First-principles data

reaction Ru(acac)* → Ru* + acac* on Ru(10-15), acac: acetylacetonate
functional: harmonic transition-state theory on r2SCAN+rVV10//rev-vdW-DF2
remark: the same calculation in rev-vdW-DF2 missed its lab check on barriers
log10 of the forward rate constant in s⁻¹ (200 °C): 6.1
log10 of the forward rate constant in s⁻¹ (300 °C): 7.2
log10 of the forward rate constant in s⁻¹ (400 °C): 8.0
log10 of the backward rate constant in s⁻¹ (300 °C, per site at unit coverages): 6.6